Relaxed structures from a DFT study of Be on B's site next to a vacancy of N in BN (F-43m)

They can include metastable forms, forms that only their symmetry keeps from distorting, and reference structures, such as a clean host or a free molecule. Many lattices were held, and may come from another functional. Learned potentials proposed many of the starting structures, and made any amorphous part.

A supercell with the defect (107 B, 1 Be and 107 N atoms, charge +2), relaxed in r2SCAN:
215
Lattice="0 10.8294 0 -10.8294 0 0 0 0 10.8294" pbc="T T T"
B -9.02 1.806 0
B -5.428 1.792 0.013
B -10.813 3.618 0.008
B -3.601 7.236 0.008
B -5.413 9.029 0
B -7.221 10.827 0.001
N -9.925 0.901 0.905
N -6.326 0.893 0.907
N -2.707 0.901 0.903
N -8.123 2.707 0.905
N -0.914 2.72 0.907
N -9.925 4.512 0.902
N -6.319 4.513 0.903
N -8.124 6.318 0.902
N -4.499 6.306 0.907
N -0.921 6.298 0.894
N -9.929 8.12 0.9
N -6.319 8.124 0.905
N -2.707 8.124 0.902
N -8.125 9.924 0.904
N -4.512 9.926 0.905
N -0.902 9.925 0.902
N -4.548 2.671 0.968
B -10.793 1.767 1.829
B -7.221 1.801 1.809
B -3.626 1.787 1.799
B -9.013 3.606 1.807
B -5.432 3.593 1.799
B -10.815 5.403 1.792
B -7.224 5.412 1.802
B -9.024 7.218 1.803
B -1.817 7.234 1.792
B -5.453 7.256 1.829
B -7.226 9.029 1.809
B -3.613 9.036 1.807
B -0.002 9.025 1.803
B -9.02 10.823 1.809
B -5.418 10.827 1.809
B -1.807 10.824 1.802
B -1.606 3.4 2.003
B -3.82 5.614 2.003
N -8.122 0.899 2.711
N -4.508 0.894 2.719
N -0.896 0.894 2.713
N -9.92 2.7 2.714
N -6.325 2.711 2.719
N -2.703 2.721 2.695
N -8.124 4.512 2.708
N -4.499 4.517 2.695
N -0.921 4.504 2.688
N -9.938 6.309 2.699
N -6.325 6.323 2.713
N -2.715 6.298 2.688
N -8.128 8.12 2.707
N -4.519 8.129 2.714
N -0.911 8.111 2.699
N -9.929 9.921 2.707
N -6.32 9.927 2.711
N -2.707 9.925 2.708
B -7.22 0 3.615
B -9.012 1.794 3.621
B -5.416 1.803 3.612
B -1.779 1.767 3.645
B -10.792 3.58 3.646
B -7.224 3.606 3.613
B -3.601 3.618 3.625
B -9.024 5.413 3.607
B -5.452 5.44 3.645
B -1.817 5.403 3.624
B -7.233 7.228 3.618
B -0.004 7.216 3.605
B -3.639 7.256 3.646
B -9.026 9.023 3.612
B -5.425 9.037 3.621
B -1.806 9.025 3.607
B -10.821 10.816 3.618
B -3.613 10.825 3.613
N -9.924 0.898 4.515
N -6.316 0.904 4.515
N -2.705 0.901 4.513
N -8.121 2.707 4.517
N -4.505 2.714 4.506
N -0.895 2.7 4.519
N -9.929 4.51 4.51
N -6.319 4.515 4.513
N -2.707 4.512 4.514
N -8.128 6.317 4.51
N -4.519 6.324 4.519
N -0.911 6.309 4.501
N -9.932 8.117 4.507
N -6.322 8.125 4.515
N -2.71 8.12 4.51
N -8.123 9.926 4.513
N -4.512 9.928 4.517
N -0.902 9.921 4.51
B -5.416 0.003 5.419
B -10.818 1.794 5.427
B -7.216 1.804 5.419
B -3.609 1.806 5.418
B -9.019 3.605 5.42
B -5.413 3.611 5.418
B -1.803 3.606 5.426
B -7.226 5.42 5.419
B -3.613 5.417 5.426
B -0.002 5.413 5.414
B -9.026 7.222 5.413
B -5.425 7.231 5.427
B -1.806 7.218 5.414
B -10.827 9.023 5.413
B -7.222 9.029 5.419
B -3.615 9.03 5.42
B -9.02 10.827 5.419
B -1.8 10.823 5.419
N -8.12 0.903 6.319
N -4.51 0.905 6.316
N -0.898 0.899 6.317
N -9.922 2.707 6.318
N -6.315 2.71 6.316
N -2.705 2.707 6.316
N -8.125 4.514 6.314
N -4.512 4.515 6.316
N -0.902 4.512 6.315
N -9.929 6.317 6.311
N -6.32 6.321 6.317
N -2.707 6.318 6.315
N -8.123 8.123 6.316
N -4.512 8.127 6.318
N -0.902 8.12 6.311
N -9.926 9.926 6.316
N -6.316 9.929 6.319
N -2.706 9.924 6.314
B -10.824 0 7.219
B -7.217 0.002 7.221
B -9.02 1.804 7.222
B -5.413 1.806 7.221
B -1.8 1.801 7.217
B -10.825 3.606 7.215
B -7.222 3.611 7.217
B -3.611 3.609 7.219
B -9.02 5.42 7.213
B -5.418 5.42 7.217
B -1.807 5.412 7.214
B -10.821 7.228 7.206
B -7.22 7.225 7.219
B -3.613 7.224 7.215
B -9.02 9.029 7.216
B -5.416 9.029 7.222
B -1.799 9.029 7.213
B -3.608 10.827 7.217
N -9.924 0.904 8.123
N -6.315 0.905 8.124
N -2.702 0.893 8.112
N -8.122 2.71 8.124
N -4.509 2.711 8.123
N -0.89 2.711 8.113
N -9.925 4.515 8.12
N -6.327 4.517 8.112
N -2.707 4.513 8.12
N -8.122 6.321 8.119
N -4.508 6.329 8.113
N -0.896 6.323 8.114
N -9.924 8.125 8.117
N -6.316 8.125 8.123
N -2.704 8.123 8.12
N -8.12 9.929 8.123
N -4.509 9.926 8.124
N -0.898 9.927 8.119
B -9.02 0.003 9.023
B -5.413 0.002 9.025
B -10.826 1.803 9.022
B -7.217 1.806 9.025
B -3.596 1.791 9.011
B -9.02 3.611 9.025
B -5.428 3.623 9.011
B -1.81 3.593 9.006
B -10.793 5.44 8.986
B -7.221 5.42 9.021
B -3.627 5.409 9.006
B -9.012 7.231 9.013
B -5.416 7.223 9.022
B -1.78 7.256 8.986
B -10.818 9.037 9.013
B -7.216 9.029 9.023
B -3.609 9.029 9.025
B -1.8 10.827 9.021
N -8.122 0.905 9.929
N -4.509 0.903 9.93
N -0.89 0.894 9.931
N -9.933 2.714 9.934
N -6.316 2.711 9.93
N -2.642 2.671 9.89
N -8.123 4.515 9.927
N -0.914 4.517 9.94
N -4.549 4.578 9.89
N -9.92 6.324 9.919
N -6.325 6.329 9.931
N -2.703 6.305 9.94
N -8.121 8.127 9.927
N -4.505 8.116 9.934
N -0.895 8.129 9.919
N -9.922 9.928 9.927
N -6.315 9.926 9.929
N -2.704 9.926 9.927
B -1.606 5.613 10.619
Be -3.777 3.443 10.662
B -3.611 0 10.828
B -1.81 1.787 10.812
B -7.22 3.609 10.828
B -9.013 5.417 10.826
B -5.432 5.41 10.812
B -7.224 7.224 10.825
B -10.792 7.256 10.799
B -9.019 9.03 10.824
B -1.802 9.036 10.826
B -10.825 10.825 10.825
